Computed values

At the r²SCAN+rVV10 level, cubic Ca₃BiN(110) on top of cubic InAs(110) shows a work of separation of 0.751 J/m², a shortest distance across of 2.19 Å and an interface dipole of -2.67 eV.
According to HSE06 + spin-orbit coupling, an In₀.₅Al₀.₅As/In₀.₄₃₇₅Al₀.₅₆₂₅As₀.₅P₀.₅ heterostructure, coherently strained to (001)-oriented InP has an electron barrier from the first layer into the second of 0.190 eV, a hole barrier from the first layer into the second of 0.132 eV, a computed first layer's gap of 1.43 eV and a computed second layer's gap of 1.75 eV.
According to r²SCAN+rVV10 with HSE06 band edges, the hexagonal BaAgSb(0001)/cubic InAs(111)A heterojunction, lattice match 2 has a valence offset (film less substrate) of 0.527 eV and a conduction offset (film less substrate) of 0.591 eV.
At the r²SCAN+rVV10 level, P63mc ZnO(10-10) on P-3m1 MgO2H2(0001) shows a work of separation of 0.909 J/m², a shortest distance across of 1.81 Å and an interface dipole of 3.34 eV.
According to r²SCAN with hybrid band edges, the a-Si₀.₈Al₀.₂O₁.₉/GaN heterojunction (remark: a learned potential made the glass) has a hole barrier of 2.13 eV.
According to r²SCAN+rVV10, Pnma SrSnO3(001) on Pm-3m SrTiO3(110), fit 2 has a work of separation of 3.14 J/m², a shortest distance across of 1.95 Å and an interface dipole of 0.142 eV.
According to r²SCAN+rVV10, Pna21 ZnSiN2(010) on I4/mmm Ba4Sb2O(001) has a work of separation of 1.13 J/m², a shortest distance across of 2.74 Å and an interface dipole of 1.19 eV.
At the r²SCAN+rVV10 level, the NaTaO₃(010) (orthorhombic perovskite structure)/Sb(0001) interface shows a spacing of 2.49 Å.